Within PET-OMAD-S (machine-learned potential), Zr4GeC2P (P-6m2, hexagonal) is found to have an average volume per atom of 15.7 Å³/atom.